- C interstitial near the interface of SiO2 on the (0001) and (000-1) faces of 4H-SiC, model 3, 0.6 Å into amorphous SiO2 from interface 2, C face (000-1) of 4H-SiC against SiO2, bonded to 1 C + 1 O at charge +2 and to 1 C + 1 H + 1 O + 1 Si at charge -2: HISS (remark: one site in one model; a metastable level in HSE06; includes a wider rearrangement of the stack; the same calculation in HSE06 missed its lab check) transition level above valence band of 4H-SiC (+2/+1) 1.20 eV, transition level above valence band of 4H-SiC (+1/0) 0.45 eV